According to LAK on r²SCAN geometries, an O atom (bonded to 1 In and 2 Ga at 1.82 to 2.25 Å) in low-density amorphous InGaZnO4 (5.24 g/cm³) (defect-free, quenched sample 6) (remark: such values missed their lab check; a learned potential made the glass) has a ¹⁷O C_Q of 4.51 MHz.